First-principles data

Al3Ag, (010) film, around 12 Å thick, {110} surface in the parent cubic setting by r2SCAN+rVV10 → workfunction 4.26 eV
MoHfSi (No. 62), (001) slab, slab thickness = 8.1 Å by GGA-PBEsol → workfunction 4.37 eV
ZrB12 (No. 225), (001) slab, slab thickness = 7.4 Å by GGA-PBE → workfunction 5.37 eV
Ir, (110) slab, slab thickness = 12.2 Å by r²SCAN → workfunction 4.97 eV; vs expt.: work function = 5.42 eV (fcc, single crystal, (110) face, field emission retarding potential)